Formula, Space group, Case, Theory, Remark, Result
KNaPbN2, P-4m2, -, DFT-PBEsol, -, calculated band gap E_g 0.00 eV
Cs2NaAlCl6, #225, "neutral H in an interstitial position (H_i), 30-site supercell, all Δμ = 0 relative to the elemental phases", DFT-PBEsol, -, formation enthalpy 2.35 eV
RhPt(11-20), #166, 5.5 Å thick film, DFT-PBEsol, -, E_surf 2.56 J/m^2
ordered GaSe0.5S0.5, #164, "nanosheet, 1-layer", PBE+D3(BJ), doubtful, ionization potential (IP) 5.92 eV